According to ωB97M-V//ωB97X-D3(BJ), gaseous SiF3(OMe) (name: trifluoro(methoxy)silane) (remark: not checked against measurements; the ion is at best metastable) has an adiabatic electron affinity Eea of -0.76 eV and an anion vertical detachment energy of 1.64 eV.

According to DFT-r2SCAN, wurtzite AlN alloyed with Zn and Si at 16.7% and 16.7% of the cation sites, respectively (stress-free, one quasi-random Al32Zn8Si8N48 cell) (remark: the same calculation in r2SCAN+rVV10 missed its lab check) has a thickness coupling coefficient kt² of 3.8 %.

At the TASK on r2SCAN geometries level, heavily Sb-doped Si₃Ge (P-4m2) with 2.08% substitution on the Ge sublattice (2.5×10²⁰ cm⁻³) (ordered alloy, periodic array of neutral dopants, at the undoped r2SCAN lattice, no spin-orbit coupling) (remark: the same calculation in HSE06 missed its lab check) shows a computed doping-induced change in the separation of the host-like conduction and valence band edges of -0.050 eV.

According to ωB97M-V//ωB97X-D3(BJ), the product complex of the gas-phase ligand exchange Ru(CH3)Cp(CO)2 + AlH3 → RuHCp(CO)2 + AlH2(CH3) (singlet) (remark: not checked against measurements) has a relative enthalpy at 298 K (vs. separated reactants) of -131.8 kJ mol⁻¹.

According to B2GP-PLYP-D3(BJ)//ωB97X-D3(BJ), the gas-phase ion-pair formation e⁻ + SnMe3(OH) → SnMe3⁺ + OH⁻ + e⁻ (remark: not checked against measurements) has a thermochemical threshold at 0 K of 8.62 eV.

At the DFT-r2SCAN level, self-trapped holes (a peroxide at charge +2) in amorphous InGaZnO4 (cooled at 270 K/ps) (on atoms within a few Å of an O site at the top of the valence band, originally bonded to Zn at 1.94 Å, Zn at 1.99 Å, Zn at 2.00 Å, In at 2.22 Å) (remark: a learned potential made the glass; not checked against measurements, and a related check on crystals missed; one site in one model; the holes would rather be in the valence band) shows a (0/2+) defect level below the bottom of the conduction band of 1.49 eV and a (0/2+) defect level above the top of the valence band of -0.01 eV.

At the transition-state theory on r2SCAN+rVV10 level, the reaction SiH3Cl(g) → SiH2Cl* + H* (dissociative adsorption) at neighbouring atoms of two dimers in one row (bare Ge and bare Ge) on clean germanium (001) surface with a 2×1 reconstruction (2.56 nm² cell) (remark: this method missed its lab check on barriers) shows a common logarithm of the barrier-crossing frequency per free site, in s⁻¹, from the gas at 1 Torr and 300 °C of 0.5, a common logarithm of the barrier-crossing frequency per free site, in s⁻¹, from the gas at 1 Torr and 400 °C of 0.7, a common logarithm of the barrier-crossing frequency per free site, in s⁻¹, from the gas at 1 Torr and 500 °C of 0.8, a log10 of the rate constant in s⁻¹ from the adsorbed state at 300 °C of 7.7, a log10 of the rate constant in s⁻¹ from the adsorbed state at 400 °C of 8.3 and a log10 of the rate constant in s⁻¹ from the adsorbed state at 500 °C of 8.7.

According to HSE06 at r2SCAN's lattice, Ga_Al–Hᵢ in α-Al₂O₃ (R-3c) (charge +1, C1 symmetry, local vibrational mode: the highest of 3, mainly a stretch of O-H) (remark: rough, as the stretch pulls hard on its neighbours) has a wave number within the harmonic approximation of 3282 cm-1.

According to r2SCAN ΔSCF on HSE06 geometries, a Si atom (bonded to 1 O at 1.63 Å, 1 F at 1.64 Å and 2 Si at 2.33 to 2.34 Å; bonded to the added F; 1.3 Å into the Si from the interface) at a regular Si-Si bond with added 2 F (charge 0; 1.3 Å into the Si from the interface) in a stack of nitrided SiO2 on Si(001) (remark: atoms' shifts narrowly missed their lab check; one small model of the interface; the frozen core made Si's shifts 12% too large in test molecules) has an EB(Si 2p, with defect) − EB(Si 2p, same atom without defect) of 1.06 eV.

According to rev-vdW-DF2//r2SCAN+rVV10, the etch step *AlF + HF(g) → *AlF-F + H (on 1 N) (HF splitting its H-F bond) on AlN(10-10) surface with one terminal Al-F bond per top-layer Al and one terminal N-H bond per top-layer N (0.93 nm² cell) (remark: not checked against measurements; a higher saddle may lie on the way; the saddle covers only a later part of the step; the saddle covers only part of the step) has a reverse activation energy of 1.01 eV.

According to HSE06 (relaxed in HSE06), a substitutional chlorine impurity (Cl_O) in amorphous Ga₂O₃ (at an O site originally bonded to Ga at 1.81 Å, Ga at 1.87 Å, Ga at 1.92 Å, Fermi level at the conduction band minimum, against ½Cl2 and ½O2) (remark: a learned potential made the glass; not checked against measurements; one site in one model) has a formation energy in charge state +1 of 4.80 eV and a formation energy in charge state -1 of 4.66 eV.

According to transition-state theory on rev-vdW-DF2//r2SCAN+rVV10, the reaction H2(g) + CH3* → H* + CH4(g) (exchange with a surface group; the molecule's H atom bonds to the surface group's C atom, and the rest of the molecule stays on the surface) at a surface Ga atom on otherwise clean GaN(11-20) (a neighbouring N bears H, 1.14 nm² cell) (remark: not checked against measurements) has a common logarithm of the barrier-crossing frequency per free site, in s⁻¹, from the gas at 1 Torr and 700 °C of -2.6, a common logarithm of the barrier-crossing frequency per free site, in s⁻¹, from the gas at 1 Torr and 900 °C of -1.6 and a common logarithm of the barrier-crossing frequency per free site, in s⁻¹, from the gas at 1 Torr and 1100 °C of -0.9.

According to DFT-r2SCAN, an O atom (bonded to 3 In and 1 Zn; 2.94 Å from the defect) at an O vacancy (charge +2; the missing O was bonded to 3 In and 1 Zn; nearest metals Zn at 2.3 Å, In at 2.3 Å, In at 2.4 Å, In at 2.7 Å and Zn at 3.1 Å) in amorphous mixed oxide of indium, gallium and zinc in the atomic proportions 10:1:1 (remark: such values missed their lab check; a learned potential made the glass) has an oxygen-17 quadrupolar coupling C_Q of 2.98 MHz and a quadrupolar asymmetry of 0.18.

At the r2SCAN+rVV10 level, an inhibitor layer of methoxytrimethylsilane (bound by SiMe3(OMe) → SiC4H11O* + ½ H2) on clean Ru(0001) (1.57 nm² cell) (remark: this method missed its lab check on layers' densities and losses; a molecule has in effect broken) shows a θ_sat, until sites run out or further molecules gain over 0.9 eV less than the first of 2.5 molecules per nm².

According to DFT-HSE06, Asᵢ in monoclinic HfO₂ (P2₁/c) (with the pure elements as reservoirs) (remark: a lower state may be missing; not checked against measurements) has a defect formation energy at mid-gap of 4.85 eV, an equilibrium charge state for a mid-gap Fermi level of 3 e, an E_form at the VBM (q = +3) of -3.67 eV, an E_form at the VBM (q = +1) of 2.36 eV, an E_form at the VBM (q = -1) of 10.71 eV and an E_form at the VBM (q = -3) of 19.52 eV.

At the r2SCAN on PBEsol geometries level, vacancies created by randomly removing Ta atoms in TaN (P-6m2) (5.9 per 100 lattice sites, or 12% of the Ta sites) shows an approximate Ta share of the projected DOS at the Fermi level of 89 % and an approximate N share of the projected DOS at the Fermi level of 11 %.

At the ωB97M-V/C-PCM//B3LYP-D4 with no outer waters and a literature proton hydration energy level, the aqueous half-reaction [MoO2F2(H2O)2] + e⁻ ⇌ [MoOF2(OH)2]⁻ + H2O (remark: the same calculation in ωB97M-V/SMD missed its lab check) shows a standard electrode potential vs SHE of 0.36 V.

At the optB88-vdW//rev-vdW-DF2 level, Ni(PF₃)₄(ads) on NiAl(110) with Al/Ni termination (remark: the same calculation in rev-vdW-DF2 missed its lab check) shows an adsorption energy E_ads (negative = bound) of -0.63 eV and a ΔE_form (ref. Ni(s), HF(g), PH₃(g), H₂(g)) of -8.69 eV.

According to r2SCAN+rVV10//rev-vdW-DF2, the CHC + O → C2 + OH reaction with all species adsorbed on Ni(111) (remark: not checked against measurements) has a ΔrE for separately adsorbed species of 0.46 eV.

At the transition-state theory on CCSD(T)//ωB97M-V level, the gas-phase reaction BH2(iBu) → BH3 + Me2C=CH2 (remark: not checked against measurements; the saddle lies below the separated products) shows a common logarithm of the unimolecular rate coefficient in the high-pressure limit (s⁻¹), 200 °C of 4.3, a common logarithm of the unimolecular rate coefficient in the high-pressure limit (s⁻¹), 300 °C of 5.9 and a common logarithm of the unimolecular rate coefficient in the high-pressure limit (s⁻¹), 400 °C of 6.9.

At the DFT-r2SCAN level, B on O's site in cubic Y2O3 (Ia-3) shows a number of unpaired electrons in the +5 charge state of 0.0, a number of unpaired electrons in the +4 charge state of 1, a number of unpaired electrons in the +3 charge state of 0.0, a number of unpaired electrons in the +2 charge state of 1, a number of unpaired electrons in the 0 charge state of 1 and a number of unpaired electrons in the -1 charge state of 0.0.

At the rev-vdW-DF2 level, the reaction Al(CH3CH(CH2)CH3)2* + ScCp2Cl* → Al(CH3CH(CH2)CH3)2Cl* + ScCp2* on Al/Sc-terminated Al3Sc(111) shows a d(Sc–Cl) at the transition state for the bond being cleaved of 2.82 Å, an Al-Cl bond length in the transition state (forming bond) of 3.00 Å, a ν_imag of the transition state (magnitude, slab frozen) of 56 cm-1, a q_Bader(ads) at the TS of -0.28 e and a ΔZPE‡ (forward) of -0.05 eV.

According to DFT-r2SCAN, an O atom (bonded to 2 In and 2 Zn; 1.69 Å from the defect) at interstitial H (charge -1; as a hydroxyl; nearest metals In at 2.3 Å, Zn at 2.4 Å, In at 2.5 Å, Zn at 2.5 Å and In at 2.7 Å) in amorphous mixed oxide of indium, gallium and zinc in the atomic proportions 4:1:1 (remark: not checked against measurements; a learned potential made the glass; it may ionize in a larger cell; metals trap two of the electrons, and in HSE06 such forms are almost never as stable as charge +1; without the cell's charged background, about 0.2 eV higher per unit of positive charge; with the core hole its sign may differ) has an O 1s binding energy shift in the initial-state approximation, relative to the O mean in the pristine film of -0.13 eV and an initial-state chemical shift of the O 1s XPS binding energy from the same atom's defect-free value of 0.31 eV.

At the DFT-HSE06 level, Sr2GeN2 (Cmce) (r2SCAN structure, axes a < b < c) (remark: its Fermi surface is small, so slight doping could change this greatly; this method found a gap on its coarse mesh, which may be false) shows a vF (Fermi-surface average) of 2.86 ×10⁵ m/s.